DFT results

B2GP-PLYP-D3(BJ)//ωB97X-D3(BJ) predicts that the gas-phase dissociation GeH2Cl2 → GeHCl2 + H (remark: not checked against measurements) has a bond dissociation energy (BDE) at 0 K of 3.35 eV.
PBE0-D3(BJ)//ωB97X-D3(BJ) gives vapor-phase Si(O)H(OH) splitting into neutral Si(O)H and OH fragments (remark: not checked against measurements) a bond dissociation energy (BDE) at 0 K of 5.23 eV.
CCSD(T)//ωB97X-D3(BJ) predicts that the reaction ZrH₂F₂(g) → ZrH₂F(g) + F(g) (remark: not checked against measurements) has a bond dissociation energy (BDE) at 0 K of 6.97 eV.
r2SCAN-D4//ωB97X-D3(BJ) gives the gas-phase dissociation AlH(NHtBu) → Al(NHtBu) + H (remark: not checked against measurements) a bond dissociation energy (BDE) at 0 K of 2.01 eV.
B2GP-PLYP-D3(BJ)//ωB97X-D3(BJ) gives the reaction RhH₂F(g) → RhHF(g) + H(g) (remark: not checked against measurements; a species has a lower, rearranged form) a bond dissociation energy (BDE) at 0 K of 2.72 eV.
CCSD(T)//ωB97X-D3(BJ) predicts that the gas-phase dissociation MoO2EtCl → MoO2Et + Cl (remark: not checked against measurements; some of this molecule's thresholds have a large triples correction) has a bond dissociation energy (BDE) at 0 K of 4.32 eV.
B2GP-PLYP-D3(BJ)//ωB97X-D3(BJ) gives the gas-phase dissociation TiCp(OMe)3 → Ti(OMe)3 + Cp (remark: not checked against measurements) a bond dissociation energy (BDE) at 0 K of 3.20 eV.
PBE0-D3(BJ)//ωB97X-D3(BJ) gives the gas-phase dissociation IrCp(cod) → IrCp + cod (cod: 1,5-cyclooctadiene) (remark: not checked against measurements) a bond dissociation energy (BDE) at 0 K of 5.32 eV.
ωB97M-V//ωB97X-D3(BJ) gives the gas-phase dissociation NsBu2 → CH3CHNCH(CH3)CH2CH3 + C2H5 (parent molecule: di-sec-butylaminyl radical) (remark: not checked against measurements) a bond dissociation energy (BDE) at 0 K of 0.76 eV.
CCSD(T)//ωB97X-D3(BJ) gives the reaction SnClBr(g) → SnBr(g) + Cl(g) (remark: not checked against measurements) a bond dissociation energy (BDE) at 0 K of 3.85 eV.
CCSD(T)//ωB97X-D3(BJ) gives the gas-phase dissociation TeH(SiMe3) → Te(SiMe3) + H (remark: not checked against measurements) a bond dissociation energy (BDE) at 0 K of 2.74 eV.
ωB97M-V//ωB97X-D3(BJ) gives the gas-phase dissociation Si(allyl)(OMe)3 → Si(OMe)3 + allyl (remark: not checked against measurements) a bond dissociation energy (BDE) at 0 K of 3.53 eV.
ωB97M-V//ωB97X-D3(BJ) gives the gas-phase dissociation NiH(dmap) → NiH + dmap (dmap: 1-dimethylamino-2-propoxo) (remark: not checked against measurements) a bond dissociation energy (BDE) at 0 K of 3.61 eV.
ωB97M-V//ωB97X-D3(BJ) predicts that Ta–NH₂ bond cleavage in gas-phase Ta(NH₂) (remark: not checked against measurements; an atom's spin-orbit lowering may be too small) has a bond dissociation energy (BDE) at 0 K of 3.85 eV.
CCSD(T)//ωB97X-D3(BJ) predicts that the reaction SiOCl(g) → SiO(g) + Cl(g) (remark: not checked against measurements) has a bond dissociation energy (BDE) at 0 K of 1.76 eV.
r2SCAN-D4//ωB97X-D3(BJ) gives the gas-phase dissociation RuCp(SiH3)(CO)2 → RuCp(CO)2 + SiH3 (remark: not checked against measurements) a bond dissociation energy (BDE) at 0 K of 2.96 eV.
PBE0-D3(BJ)//ωB97X-D3(BJ) gives the gas-phase dissociation SiEt(OMe)3 → SiEt(OMe)2 + OCH3 (remark: not checked against measurements) a bond dissociation energy (BDE) at 0 K of 4.93 eV.
ωB97M-V//ωB97X-D3(BJ) gives the gas-phase dissociation TiF4(OH2) → TiF4 + H2O (remark: not checked against measurements) a bond dissociation energy (BDE) at 0 K of 0.48 eV.
ωB97M-V//ωB97X-D3(BJ) predicts that the gas-phase dissociation ZrCp(OH)3 → Zr(OH)3 + Cp (remark: not checked against measurements) has a bond dissociation energy (BDE) at 0 K of 3.95 eV.
PBE0-D3(BJ)//ωB97X-D3(BJ) predicts that the gas-phase dissociation (CH2SiCl2)2 → C2H3Cl4Si2 (SMILES Cl[Si]1(Cl)[CH][Si](Cl)(Cl)C1) + H (parent molecule: 1,1,3,3-tetrachloro-1,3-disilacyclobutane) (remark: not checked against measurements) has a bond dissociation energy (BDE) at 0 K of 4.11 eV.
CCSD(T)//ωB97X-D3(BJ) predicts that the gas-phase dissociation SiCl2(NH2)2 → SiCl2(NH2) + NH2 (remark: not checked against measurements) has a bond dissociation energy (BDE) at 0 K of 4.78 eV.
PBE0-D3(BJ)//ωB97X-D3(BJ) predicts that the gas-phase dissociation Al(dmae) → Al + dmae (dmae: 2-dimethylaminoethoxo) (remark: not checked against measurements) has a bond dissociation energy (BDE) at 0 K of 5.01 eV.
ωB97M-V//ωB97X-D3(BJ) predicts that the gas-phase dissociation Si(vinyl)Cl2 → Si(vinyl)Cl + Cl (remark: not checked against measurements) has a bond dissociation energy (BDE) at 0 K of 3.12 eV.
CCSD(T)//ωB97X-D3(BJ) predicts that the reaction AlCl₂(g) → AlCl(g) + Cl(g) (remark: not checked against measurements) has a bond dissociation energy (BDE) at 0 K of 2.95 eV.